DFT results

When the magnesium aluminum oxide Mg7Al22O40 (space group #8) is calculated with DFT-r2SCAN, the theoretical density is 3.61 g/cc, the ΔE vs. competing phases is 41 meV atom⁻¹ and the cohesive energy Ec is 6.19 eV/atom.
We ran r²SCAN+rVV10 on Cd2NiTeO6 (space group #14) and found that its theoretical density is 7.48 g/cc, its ΔE vs. competing phases is 1 meV atom⁻¹ and its cohesive energy Ec is 4.02 eV/atom.
We ran DFT-r2SCAN on BaZnAsF (space group #129) and found that its theoretical density is 5.75 g/cc, its ΔE vs. competing phases is -25 meV atom⁻¹ and its cohesive energy Ec is 3.92 eV/atom.
When the cesium mercury bromide Cs2HgBr4 (space group #62) is calculated with DFT-r2SCAN, the theoretical density is 4.46 g/cc, the ΔE vs. competing phases is -1 meV atom⁻¹ and the cohesive energy Ec is 2.46 eV/atom.
When NdZnSbO (space group #129) is calculated with DFT-r2SCAN, the theoretical density is 6.93 g/cc and the ΔE vs. competing phases is -46 meV atom⁻¹.
We ran r²SCAN0 on Ba7Sr8MgO16 (space group C2/m) (no spin) and found that its theoretical density is 5.49 g/cc.
When Mg2SnO4 (Fd-3m) is measured, the density is 4.74 g/cm³. We ran DFT-r2SCAN on ordered inverse spinel Mg2SnO4 (space group #91) and found that its theoretical density is 4.76 g/cc, its ΔE vs. competing phases is -11 meV atom⁻¹ and its cohesive energy Ec is 5.09 eV/atom.
When Ba2Ca2P2O (space group #139) is calculated with r²SCAN+rVV10, the theoretical density is 4.04 g/cc, the ΔE vs. competing phases is -67 meV atom⁻¹ and the cohesive energy Ec is 4.63 eV/atom.